First-principles data

Crystal  Case  Theory  Remark  Result
P substituting for one Cu atom at a depth of 1.0 Å in Al-terminated θ-CuAl2(001)  relaxed P position: off-site  r2SCAN+rVV10 on rescaled rev-vdW-DF2 geometries  the same calculation in rev-vdW-DF2 missed its lab check on pure metals  reaction energy of P-for-Cu substitution by PH3 gas, with 3/2 H2(g) and solid Cu as by-products -0.46 eV; E_segr from a like site at 3.5 Å depth to this site (negative if exothermic) -1.62 eV
O in place of one N atom 4.3 Å below the TiN(100) surface  -  RPBE on rescaled rev-vdW-DF2 geometries  the same calculation in rev-vdW-DF2 missed its lab check on pure metals; run without spin, though it may be magnetic  substitution energy (O taken from gaseous H2O minus H2, N returned to gaseous NH3 minus 3/2 H2) -0.06 eV
Ge in place of one Si atom 2.5 Å below the Ni/Si-terminated NiSi(111) surface  axes b < a < c  rev-vdW-DF2  this method missed its lab check on pure metals  E_sub (Ge replacing Si, solid Ge and Si as references) 0.50 eV; E_segr from a like site at 4.9 Å depth to this site (negative if exothermic) 0.04 eV
Sb in place of one Si atom in the top plane of the Si-terminated IrSi(011) surface  axes b < a < c  BEEF-vdW on rescaled rev-vdW-DF2 geometries  the same calculation in rev-vdW-DF2 missed its lab check on pure metals  reaction energy of Sb-for-Si substitution by SbH3 gas, with 3/2 H2(g) and solid Si as by-products -1.59 eV
substitutional Mo at the Si site 1.9 Å below the Co/Si-terminated CoSi2(110) surface  -  rev-vdW-DF2  this method missed its lab check on pure metals  E_sub (Mo replacing Si, solid Mo and Si as references) 0.62 eV; E_segr from a like site at 3.8 Å depth to this site (negative if exothermic) -0.12 eV
substitutional Al on the Si site 4.6 Å below the Si/Ti-terminated C54-TiSi2(131) surface  indexed with a < b < c  RPBE on rescaled rev-vdW-DF2 geometries  the same calculation in rev-vdW-DF2 missed its lab check on pure metals  E_sub (Al replacing Si, solid Al and Si as references) 0.39 eV
Br in place of one Ta atom 2.2 Å below the Ta(110) surface  -  BEEF-vdW on rescaled rev-vdW-DF2 geometries  the same calculation in rev-vdW-DF2 missed its lab check on pure metals  E_f(Br_Ta) vs. HBr(g) − 0.5 H2(g) and solid Ta 3.01 eV; E_segr from a like site at 4.6 Å depth to this site (negative if exothermic) 0.41 eV
Rh-for-W substitution in amorphous W4N  mean value over the sites sampled  PBEsol on r2SCAN geometries  not checked against measurements; a learned potential made the glass  substitution energy relative to bulk Rh and bulk W -0.29 eV
Zr-doped Rh(111) (one substitutional dopant, site 2.2 Å below the surface)  -  RPBE on rescaled rev-vdW-DF2 geometries  the same calculation in rev-vdW-DF2 missed its lab check on pure metals  E_sub (Zr replacing Rh, solid Zr and Rh as references) -2.65 eV; E_segr from a like site at 4.3 Å depth to this site (negative if exothermic) -0.56 eV
single N_Si defect 3.1 Å beneath the Si-terminated PtSi(011) surface  cell edges b₀ < a₀ < c₀, N sits off the site in the optimized structure  BEEF-vdW on rescaled rev-vdW-DF2 geometries  the same calculation in rev-vdW-DF2 missed its lab check on pure metals; a host atom moved far off its site; metastable, as the impurity lies lower away from the site  reaction energy of N-for-Si substitution by NH3 gas, with 3/2 H2(g) and solid Si as by-products 3.16 eV
F-doped W(110) (one substitutional dopant, site 4.4 Å below the surface)  relaxed F position: off-site  rev-vdW-DF2  this method missed its lab check on pure metals  E_f(F_W) vs. HF(g) − 0.5 H2(g) and solid W 4.61 eV
Br in place of one Sc atom 4.8 Å below the Sc-terminated ScSi(010) surface  axes c < a < b, Br relaxes off the site  RPBE on rescaled rev-vdW-DF2 geometries  the same calculation in rev-vdW-DF2 missed its lab check on pure metals; run without spin, though it may be magnetic; metastable, as a structure with a displaced host atom lies lower  E_f(Br_Sc) vs. HBr(g) − 0.5 H2(g) and solid Sc 4.05 eV